tetragonal FeCo4Al5 [P4/mmm, No. 123], neutral Co-site vacancy (site 1 of 2), 40-atom cell by DFT (PBEsol) -> average outward movement of the atoms coordinating the defect site -0.028 Å, largest host-atom relaxation distance 0.035 Å
ScPt5P [P4/mmm], neutral Sc-on-Pt antisite (11-fold site), 28-atom cell by DFT (r2SCAN) (remark: doubtful: a label or description may not fit the structure that was computed) -> average outward movement of the atoms coordinating the defect site 0.137 Å
hexagonal Ta3W2N5 [P-6m2, No. 187], neutral N-site vacancy (site 2 of 3), 40-atom cell by DFT (r2SCAN) -> average outward movement of the atoms coordinating the defect site -0.020 Å, largest host-atom relaxation distance 0.043 Å
orthorhombic Ga2PAs [Pmc2_1, No. 26], neutral Ga-site vacancy (site 3 of 4), 32-atom cell by DFT (r2SCAN) -> average outward movement of the atoms coordinating the defect site -0.131 Å, largest host-atom relaxation distance 0.224 Å